DFT results

## trigonal calcium iodide [P-3m1]
hybrid DFT (HSE06) results
computed energy band gap: 4.57 eV
measured: band gap 6.0 eV

## tetragonal Cu$_4$Ge [I4/m], helium in an interstitial position
DFT (r2SCAN) results
interstitial helium binding energy: -3.54 eV
effective volume of one added helium atom: 13.5 Å3
total magnetic moment of the cell with one extra He atom relative to the pristine cell: 0.00 Bohr magnetons